Simulation summary

A (110)-oriented surface of tetragonal TaNi₂Pt in I4/mmm, tetragonal (spin-paired calculation) was studied in r2SCAN, where its work function Φ equals 4.63 eV.